First-principles data

## Y2BiCu3O6 in #12
DFT-LDA results
remark: doubtful: it includes the strain energy of another functional's geometry
energy relative to the composition-weighted average of YCuO2 and BiCuO2 in their R-3m forms: -10.89 meV/atom